CuAl₂(100) surface (I4/mcm) (outer planes as cut: Al2/Al2/Cu2/Al2 at depths of 0.0/1.1/2.1/3.0 Å, axes: 6.0 × 6.0 × 4.9 Å) was studied in rev-vdW-DF2 (remark: not checked against measurements), where its work function Φ equals 4.50 eV.

Rh₂Si(101) surface (Pnma) (outer planes as cut: Rh/Si/Si/Rh at depths of 0.0/0.2/1.3/1.5 Å, axes: 5.5 × 3.9 × 7.4 Å) was studied in r²SCAN+rVV10//rev-vdW-DF2 (remark: not checked against measurements), where its work function Φ equals 4.62 eV.

Ru3W surface alloy on Ru(0001), confined to the top layer was studied in PBEsol (remark: the added element's arrangement is assumed), where its work function Φ equals 5.20 eV.

Within RPBE//rev-vdW-DF2, CuAl(110) surface (C2/m) (outer planes as cut: Al/Cu/Cu/Cu at depths of 0.0/0.2/0.6/1.0 Å, axes: 12.1 × 4.1 × 6.9 Å) (remark: not checked against measurements) is found to have a work function Φ of 4.27 eV.

Within r²SCAN+rVV10, Ta(110) with Ir in a quarter of its top layer (remark: the added element's arrangement is assumed) is found to have a work function Φ of 4.66 eV.

Within PBEsol, NiSi₂(221) surface (fluorite structure, unreconstructed, terrace ending in a whole Si-Ni-Si layer, vicinal to (111), second lowest-energy edge termination in PBEsol at midway chemical potentials, whose least coordinated atom is Ni with 4 neighbours, with 1 fewer Si atom per period than the crystal and its terraces would have) (remark: not checked against measurements) is found to have a work function Φ of 4.71 eV.

Pt₂Si(101) surface (I4/mmm) (outer planes as cut: Si/Pt/Pt/Si at depths of 0.0/0.8/2.5/3.3 Å, axes: 4.0 × 4.0 × 6.0 Å) was studied in RPBE//rev-vdW-DF2 (remark: not checked against measurements), where its work function Φ equals 4.64 eV. Measurements on Pt2Si (I4/mmm) find a work function of 5.6 eV (approximate mid-value of reported values).

Within optB88-vdW//rev-vdW-DF2, WSi₂(211) surface (I4/mmm) (outer planes as cut: W/Si/Si/W at depths of 0.0/0.5/0.9/1.4 Å, axes: 3.2 × 3.2 × 7.9 Å) (remark: not checked against measurements) is found to have a work function Φ of 4.11 eV. In the lab, WSi2 (I4/mmm) shows a work function of 4.62 eV.

TiSi₂(100) surface (Fddd) (C54 structure, axes b < a < c, 16.5 Å slab, relaxed in the 1×1 cell, cut between atomic planes 0.62 Å apart, with Si outermost on both sides) was studied in r2SCAN (remark: r2SCAN probably overstates the clean faces' magnetism), where its work function Φ equals 4.41 eV. In the lab, TiSi2 (Fddd) shows a work function of 4 eV (approximate mid-value of reported values).

Within r²SCAN+rVV10//rev-vdW-DF2, ZrSi₂(111) surface (Cmcm) (outer planes as cut: Si/Si2/Si/Zr at depths of 0.0/0.8/1.6/1.7 Å, axes: 3.7 × 14.8 × 3.7 Å) (remark: not checked against measurements) is found to have a work function Φ of 4.90 eV. When ZrSi2 (Cmcm) is measured, the work function is 3.9 eV.

The (011) surface of HfSi (Pnma) (outer planes as cut: Si2/Hf2/Hf2/Si2 at depths of 0.0/0.8/1.6/2.4 Å, axes: 6.9 × 3.8 × 5.2 Å) was studied in optB88-vdW//rev-vdW-DF2 (remark: not checked against measurements), where its work function Φ equals 4.53 eV.

Within rev-vdW-DF2, the (101) surface of Al3Ti (I4/mmm) (outer planes as cut: Ti/Al/Al/Al at depths of 0.0/0.9/1.8/2.6 Å, axes: 3.8 × 3.8 × 8.6 Å) (remark: not checked against measurements) is found to have a work function Φ of 3.39 eV.

CoSi₂(331) surface (CaF2 type, unreconstructed, vicinal of (111), intact Si-Co-Si terrace layer, 3rd lowest-energy edge (PBEsol, midpoint μ), min. CN = 4 at Co, ΔN_Si = −1 per period vs. bulk + terraces) was studied in r²SCAN+rVV10 on rescaled PBEsol geometries (remark: not checked against measurements; run without spin, though a magnetic state lies lower), where its work function Φ equals 4.68 eV.

Pd₂Si(101̄1) surface (P6̄2m) (outer planes as cut: Si/Pd/Pd/Pd at depths of 0.0/0.2/0.7/1.0 Å) was studied in r²SCAN+rVV10//rev-vdW-DF2 (remark: not checked against measurements), where its work function Φ equals 4.72 eV. Experimentally, Pd2Si (P-62m) has a work function of 5.1 eV.

Within r²SCAN+rVV10//rev-vdW-DF2, NiSi(001) surface (Pnma) (outer planes as cut: Ni/Ni/Si/Si at depths of 0.0/0.7/1.3/2.2 Å, axes: 5.2 × 3.4 × 5.6 Å) (remark: not checked against measurements) is found to have a work function Φ of 4.25 eV. Experiment gives NiSi (Pnma) a work function of 4.84 eV (approximate value).

Within RPBE, Mo(110) under 1.5% of biaxial compression is found to have a work function Φ of 4.50 eV.